Simulation summary

At the a mean-field microkinetic model on r2SCAN+rVV10//rev-vdW-DF2 (worse than guessing on published processes) level, thermal ALD of IrSi on Si-terminated IrSi(011) (b < a < c setting) using Ir(CH2CHCH2)(CO)3 followed by Si3H8 (doses: 10 Pa for 2 s then 100 Pa for 10 s, with 5 s purges) (remark: this model missed its lab check; growth from the precursor alone may be false; the model has no sink for the precursor's carbon, so any that stays limits growth; unlimited, CVD-like growth from an endless supply of gas, off the film's composition, with solid C favoured) shows a net growth per cycle of iridium at a deposition temperature of 300 °C of 2.3 atoms/nm², a net growth per cycle of silicon at a deposition temperature of 300 °C of 3.8 atoms/nm², a net growth per cycle of iridium at a deposition temperature of 400 °C of 20 atoms/nm² and a net growth per cycle of silicon at a deposition temperature of 400 °C of 34 atoms/nm².
According to a mean-field microkinetic model on RPBE//rev-vdW-DF2 (worse than guessing on published processes), iridium thermal ALD on the Ir(111) surface by alternating IrCl3 and Si2H6 pulses (doses: 10 Pa for 2 s then 100 Pa for 10 s, with 5 s purges) (remark: this model missed its lab check; some by-products' volatility is assumed; no growth of Ir, with solid Ir3Si4 favoured; that may be false, as this functional puts deposition too far uphill) has a net growth per cycle of iridium at a deposition temperature of 100 °C of 0.00 atoms/nm².